Computed values

r2SCAN run on Pb8S4Se3Te (P-1), neutral S vacancy (site 2 of 2), 32-atom cell finished: mean outward shift of the defect site's first shell of neighbours = -0.073 Å, largest shift of a host atom = 0.163 Å
SevenNet-0 (machine-learned potential) run on SmSF (P4/nmm) finished: energy of formation = -3.0 eV/atom
PBEsol run on Ti4RhPd (P4/mmm) finished: volume = 15 Å³/atom
HSE06 run on Pb2CdSeTe2 (110) (C2/m), film thickness 4.2 Å finished: surface energy = 0.2 J/m2